When AcCuTeO6 (P312) (+2.4% shear strain between [11-20] and [0001]) is calculated with HSE (remark: without LO-TO splitting), the highest optical phonon frequency at Γ is 733 1/cm. We ran GGA-PBEsol on Mo3Ni (Cmmm, No. 65) (remark: without LO-TO splitting) and found that its highest optical phonon frequency at Γ is 272 1/cm. When YCrO3 (R-3c, No. 167) is calculated with GGA-PBEsol (remark: not the ground state; without LO-TO splitting), the highest optical phonon frequency at Γ is 704 1/cm. When Sc2RuAgC (P4/mmm, No. 123) is calculated with SevenNet-0 (machine-learned potential) (remark: without LO-TO splitting), the highest optical phonon frequency at Γ is 691 1/cm.